When an O atom (bonded to 2 In and 1 Ga at 1.81 to 2.08 Å) in amorphous In-Ga-Zn oxide (In:Ga:Zn = 3:1:2) (defect-free, quenched sample 4) is calculated with LAK on r2SCAN geometries (remark: such values missed their lab check; a learned potential made the glass), the NQCC C_Q for ¹⁷O is 3.87 MHz. When an O atom (bonded to 3 In; 3.12 Å from the defect) at interstitial H (charge -1; as a hydroxyl; nearest metals Zn at 2.5 Å, In at 2.6 Å, In at 2.8 Å, In at 2.9 Å and In at 2.9 Å) in non-crystalline In-Zn oxide of metal composition In:Zn = 5:1 is calculated with r2SCAN (remark: such values missed their lab check; a learned potential made the glass; it may ionize in a larger cell; metals trap two of the electrons, and in HSE06 such forms are almost never as stable as charge +1; includes a lasting rearrangement of the glass), the NQCC C_Q for ¹⁷O is 4.53 MHz and the quadrupolar asymmetry parameter ηQ is 0.27. When dissociative electron ionisation of an isolated C₂F₃Br molecule into CF₂CBr⁺, atomic fluorine and 2 outgoing electrons (parent molecule: bromotrifluoroethylene) is calculated with PBE0-D3(BJ)//ωB97X-D3(BJ) (remark: a ground state's spin is unsure), the thermodynamic threshold energy at 0 K is 14.18 eV. We ran ωB97M(2)//PBE0-D3(BJ) on the gas-phase reaction Zr(NiPr2)(OMe)3 → Zr(NHiPr)(OMe)3 + propene (remark: not checked against measurements) and found that its single-step barrier height in enthalpy at 298 K is 273.4 kJ mol⁻¹. When gaseous SnMeF3 (name: trifluoro(methyl)tin) is calculated with binary-encounter-Bethe (BEB) theory on Hartree-Fock orbitals with an ωB97M-V threshold (remark: not checked against measurements), the electron-impact total ionization cross section (TICS) at 200 eV is 7.12 Å², the electron-impact total ionization cross section (TICS) at 500 eV is 4.56 Å² and the electron-impact total ionization cross section (TICS) at 1000 eV is 2.86 Å². When InMe3 adsorbed on bare NiSi(010), in the setting Pnma, whose b is the shortest axis (molecular adsorbate, areal density 0.89 nm⁻²) is calculated with r2SCAN+rVV10 (remark: partly dissociated, with a bond stretched by over 18%; the thin slab distorts; the surface is metastable, as it has a lower form; at best metastable, as a reacted form is lower in r2SCAN+rVV10), the total Bader charge summed over the adsorbate atoms, net of nuclear charge is -0.02 e and the work function shift upon adsorption is -0.30 eV. We ran harmonic transition-state theory on RPBE//rev-vdW-DF2 on the reaction SiI3N(C(CH3)(NCH(CH3)2))(CH(CH3)2)* → iPr-amd* + SiI3* on Si-terminated CoSi2(111) (iPr-amd: N,N'-diisopropylacetamidinate) and found that its lg(k_rev/s⁻¹) at 300 °C, site-normalised, unit coverages is -12.0 and its common logarithm of the reaction probability per molecule striking the surface from the gas at 300 °C is -33.2. We ran r2SCAN+rVV10 on Zn/Mo co-doped rocksalt GaN with 6.25% Zn and 2.08% Mo on the cation sites (no applied stress, one SQS realization with cell contents Ga₄₄Zn₃MoN₄₈) and found that its cell volume normalised by the number of cation sites is 18.84 Å^3. We ran r2SCAN on an O atom (bonded to 2 In and 1 Ga; 3.50 Å from the defect) at interstitial H (charge +1; as a hydroxyl; nearest metals Ga at 2.4 Å, Ga at 2.6 Å, Zn at 2.6 Å, Zn at 2.9 Å and Ga at 3.0 Å) in amorphous InGaZnO₄ with a low mass density of 5.53 g cm⁻³ (remark: such values missed their lab check; a learned potential made the glass) and found that its NQCC C_Q for ¹⁷O is 5.55 MHz and its quadrupolar asymmetry parameter ηQ is 0.59. When MoHO₂I(a) → MoO₂I(a) + H(a) on the Mo(110) facet is calculated with rev-vdW-DF2, the length of the breaking Mo-H bond in the transition state is 2.77 angstrom, the modulus of the imaginary harmonic frequency of the transition structure on a rigid slab is 264 cm^-1, the net Bader charge of the adsorbate at the transition state is -2.23 e and the ZPE correction to Ea,fwd is -0.04 eV. When CH₂NH* dissociation to CH₂* and NH* on the silicon-terminated hexagonal MoSi₂(101̄1) surface is calculated with rev-vdW-DF2, the length of the breaking C-N bond in the transition state is 2.41 angstrom, the modulus of the imaginary harmonic frequency of the transition structure on a rigid slab is 366 cm^-1, the net Bader charge of the adsorbate at the transition state is -1.74 e and the ZPE correction to Ea,fwd is -0.14 eV. When Bi at the fcc Cu Σ5 (310)[001] symmetric tilt GB (Cu-site substitution at the loosest site, GB area per solute 0.81 nm²) is calculated with r2SCAN (remark: this method missed its lab check), the energy of the segregated solute minus that of the solute on a substitutional site in bulk Cu is -1.56 eV. When surface decomposition of TaF₃* to TaF₂* + F* on the Si termination of TaSi₂(101̄2) is calculated with rev-vdW-DF2 (remark: this method puts whole depositions too far uphill), the reaction energy with each species adsorbed separately is -0.16 eV. We ran LC-ωPBE-D3(BJ)/SMD//B3LYP-D4 with no outer waters and a literature proton hydration energy on the dissociation of [Cu(HSO₄)(H₂O)₅]⁺ into [Cu(SO₄)(H₂O)₅] and H⁺ in aqueous solution (ligand, in any protonation state: sulfate) (remark: the same calculation in ωB97M-V/SMD missed its lab check; the method's mean absolute error on like measurements is 4.1 log units) and found that its dissociation constant (pKa, 25 °C) is -1.2. We ran CCSD(T)//ωB97X-D3(BJ) on the gas-phase dissociative ionization e⁻ + HCOCl → HCO + Cl⁺ + 2 e⁻ (remark: not checked against measurements) and found that its thermodynamic threshold energy at 0 K is 16.38 eV. When the reaction CF3COOH → O2CCF3* + H* on clean Ru(0001) surface (in-plane cell area 1.01 nm²) is calculated with optB88-vdW//r2SCAN+rVV10 (remark: r2SCAN+rVV10 missed its lab check on barriers), the activation energy Ea referenced to the adsorbed state is 0.53 eV and the transition-state level, with the zero of energy at the separated reactants is -0.59 eV.